DFT results

Q: What does r2SCAN give for Y3AgAl3Sn2 intermetallic [P-62m]?
A: The first-neighbor distance r(Ag–Al) is 2.75 Å, the first-neighbor distance r(Al–Sn) is 2.90 Å and the first-neighbor distance r(Y–Ag) is 2.93 Å.

Task: estimate the r2SCAN result for RbCON4H [P-1].
Answer: first-neighbor distance r(N–H) 1.05 Å, first-neighbor distance r(C–O) 1.26 Å, shortest N–N distance 1.29 Å and first-neighbor distance r(Rb–O) 2.86 Å

Q: What does r2SCAN+U+rVV10 give for Br4F2K2Mo [Fmmm]?
A: The first-neighbor distance r(Mo–F) is 1.91 Å, the first-neighbor distance r(Mo–Br) is 2.56 Å and the first-neighbor distance r(K–Br) is 3.36 Å.

Task: estimate the r2SCAN result for CaAg4Ge2 [Cmmm].
Answer: shortest Ge–Ge distance 2.41 Å, first-neighbor distance r(Ag–Ge) 2.62 Å and first-neighbor distance r(Ca–Ge) 3.28 Å

Task: estimate the r2SCAN result for cadmium indium protactinium oxide (Cd2InPaO6) [R3].
Answer: first-neighbor distance r(In–O) 2.15 Å, first-neighbor distance r(Pa–O) 2.17 Å and first-neighbor distance r(Cd–O) 2.22 Å

Task: estimate the r2SCAN result for La2PdSn6 intermetallic [Amm2].
Answer: first-neighbor distance r(Pd–Sn) 2.60 Å, shortest Sn–Sn distance 2.86 Å and first-neighbor distance r(La–Sn) 3.33 Å

Task: estimate the r2SCAN result for HfOsSi [Ima2].
Answer: first-neighbor distance r(Os–Si) 2.46 Å and first-neighbor distance r(Hf–Si) 2.70 Å

Task: estimate the r2SCAN result for Nb2CrRh intermetallic [P4/mmm].
Answer: first-neighbor distance r(Nb–Cr) 2.65 Å and first-neighbor distance r(Nb–Rh) 2.77 Å

Q: What does r2SCAN+rVV10 give for AcFTe [P63/mmc]?
A: The first-neighbor distance r(Ac–F) is 2.56 Å and the first-neighbor distance r(Ac–Te) is 3.45 Å.

Task: estimate the r2SCAN+rVV10 result for Na3Ca2EuBiSb2 [Amm2].
Answer: first-neighbor distance r(Na–Bi) 3.06 Å, first-neighbor distance r(Na–Sb) 3.07 Å, first-neighbor distance r(Ca–Sb) 3.36 Å and first-neighbor distance r(Eu–Sb) 3.41 Å

Task: estimate the r2SCAN result for Sr3HfTi2O9 [P-3m1].
Answer: first-neighbor distance r(Ti–O) 1.94 Å, first-neighbor distance r(Hf–O) 2.05 Å and first-neighbor distance r(Sr–O) 2.76 Å

Q: What does r2SCAN give for CdRuO4 [P2/c]?
A: The first-neighbor distance r(Ru–O) is 1.79 Å and the first-neighbor distance r(Cd–O) is 2.20 Å.

Q: What does r2SCAN+rVV10 give for TaTeSe [P3m1]?
A: The first-neighbor distance r(Ta–Se) is 2.60 Å and the first-neighbor distance r(Ta–Te) is 2.79 Å.

Task: estimate the r2SCAN result for PtAg15 intermetallic [P-6m2].
Answer: shortest Ag–Ag distance 2.87 Å and first-neighbor distance r(Pt–Ag) 2.88 Å

Task: estimate the r2SCAN result for rhodium telluride (Rh2Te) [P-62m].
Answer: first-neighbor distance r(Rh–Te) 2.53 Å

Task: estimate the r2SCAN+rVV10 result for Cs3NdCl6 [Pbcm].
Answer: first-neighbor distance r(Nd–Cl) 2.71 Å and first-neighbor distance r(Cs–Cl) 3.35 Å

Task: estimate the r2SCAN result for YMgZn4 [P6/mmm].
Answer: shortest Zn–Zn distance 2.48 Å, first-neighbor distance r(Mg–Zn) 2.89 Å and first-neighbor distance r(Y–Zn) 3.14 Å

Q: What does r2SCAN+rVV10 give for barium copper plutonium selenide (Ba2Cu2PuSe5) [C2/m]?
A: The first-neighbor distance r(Cu–Se) is 2.42 Å, the first-neighbor distance r(Pu–Se) is 2.82 Å and the first-neighbor distance r(Ba–Se) is 3.18 Å.

Task: estimate the r2SCAN result for manganese nickel palladium nitride (Mn6NiPdN2) [P4/mmm].
Answer: first-neighbor distance r(Mn–N) 1.93 Å, first-neighbor distance r(Mn–Ni) 2.72 Å and first-neighbor distance r(Mn–Pd) 2.79 Å

Task: estimate the r2SCAN+rVV10 result for Ba2P2Se6 [R-3].
Answer: first-neighbor distance r(P–Se) 2.17 Å and first-neighbor distance r(Ba–Se) 3.37 Å

Task: estimate the r2SCAN result for Y6Ag5In intermetallic [Cmmm].
Answer: first-neighbor distance r(Y–Ag) 3.12 Å and first-neighbor distance r(Y–In) 3.20 Å

Task: estimate the r2SCAN result for Sr(BF4)(PF6) [P-62m].
Answer: first-neighbor distance r(B–F) 1.40 Å, first-neighbor distance r(P–F) 1.58 Å and first-neighbor distance r(Sr–F) 2.44 Å

Q: What does r2SCAN give for PbCeCuS4 [P21/m]?
A: The first-neighbor distance r(Cu–S) is 2.24 Å, the first-neighbor distance r(Ce–S) is 2.77 Å and the first-neighbor distance r(Pb–S) is 2.81 Å.

Q: What does r2SCAN give for Ca3Mg11 intermetallic [Immm]?
A: The shortest Mg–Mg distance is 2.92 Å and the first-neighbor distance r(Ca–Mg) is 3.48 Å.

Q: What does r2SCAN give for Zr2Pd2Bi intermetallic [P4/mbm]?
A: The shortest Pd–Pd distance is 2.67 Å, the first-neighbor distance r(Zr–Pd) is 2.84 Å and the first-neighbor distance r(Pd–Bi) is 2.91 Å.

Q: What does r2SCAN+rVV10 give for C6H18O8P2Zn [C2/c]?
A: The first-neighbor distance r(H–O) is 0.98 Å, the first-neighbor distance r(H–C) is 1.09 Å, the first-neighbor distance r(P–O) is 1.51 Å and the first-neighbor distance r(Zn–O) is 1.93 Å.

Q: What does r2SCAN give for TiNb2Sn intermetallic [P42/mmc]?
A: The shortest Nb–Nb distance is 2.63 Å, the shortest Ti–Ti distance is 2.67 Å and the first-neighbor distance r(Nb–Sn) is 2.94 Å.

Task: estimate the r2SCAN result for Sr3Mg8Zn intermetallic [R3m].
Answer: shortest Mg–Mg distance 3.09 Å, first-neighbor distance r(Mg–Zn) 3.15 Å and first-neighbor distance r(Sr–Mg) 3.55 Å

Task: estimate the r2SCAN result for Hf2ZrMn intermetallic [P4/mmm].
Answer: first-neighbor distance r(Hf–Mn) 2.91 Å and shortest Zr–Zr distance 3.15 Å

Task: estimate the r2SCAN result for MgHfCoIr intermetallic [F-43m].
Answer: first-neighbor distance r(Hf–Co) 2.72 Å, first-neighbor distance r(Mg–Co) 2.72 Å and first-neighbor distance r(Mg–Ir) 2.72 Å

Q: What does r2SCAN give for ScZr4In intermetallic [Cmmm]?
A: The first-neighbor distance r(Sc–In) is 3.11 Å and the shortest Zr–Zr distance is 3.11 Å.

Task: estimate the r2SCAN result for strontium magnesium tin nitride (SrMg3SnN4) [Cm].
Answer: first-neighbor distance r(Sn–N) 2.02 Å, first-neighbor distance r(Mg–N) 2.03 Å and first-neighbor distance r(Sr–N) 2.73 Å